amorphous silicon oxycarbide with 9% C and no H (modelled as Si42C10O64), reaction Si-O + HBr → Si-Br + H-O of one molecule with one Si-O bond, at one 1.66 Å bond picked as typical, with the attacked Si bonded to 3 O and 1 C, and the leaving O to 2 Si at an angle of 129° to the bond by transition-state theory on r2SCAN+rVV10 (remark: not checked against measurements; the glass is a bond-switching model; rough, as the saddle's unstable mode wasn't resolved; the attacked bond doesn't fully break; no tunnelling or back reaction) -> log10 of the prefactor in s⁻¹ (including the zero-point term, 25 °C) 10.6, log10 of the rate constant in s⁻¹ (once the molecule is beside the bond, 400 °C) -4.7, log10 of the rate per bond in s⁻¹ (in equilibrium with the gas at 1 bar, 400 °C) -8.8, log10 of the prefactor in s⁻¹ (including the zero-point term, 400 °C) 11.1, log10 of the rate constant in s⁻¹ (once the molecule is beside the bond, 900 °C) 2.2, log10 of the rate per bond in s⁻¹ (in equilibrium with the gas at 1 bar, 900 °C) -2.9